First-principles data

hybrid DFT (HSE06) run on ZrCa2Si4O12 (space group P21/m), (001)-oriented surface, terminated by O over 2 O, from the bulk band edges finished: EA = 1.13 eV
DFT (r2SCAN) run on cubic Hf3N4 (space group I-43d), (100)-oriented surface, terminated by half a plane of Hf over 2 N, from the bulk band edges finished: EA = 2.35 eV
hybrid DFT (HSE06) run on Al2Ba3S6 (space group C2/c), (001)-oriented surface, terminated by Ba over S, from the bulk band edges finished: IP = 5.65 eV
DFT (r2SCAN) run on Ba5Mg18Si13 (space group P-62m), (11-20) surface, ending in 2 Mg over 2 Ba finished: work function φ = 2.21 eV